compound, method, Be-O distance (centre to ligand) [Å], intrinsic atomic orbital charge on the central Be [e], Bader charge on the central Be [e]
gaseous Be(OtBu)2, PBE0-D3(BJ), 1.416, 1.65, 1.72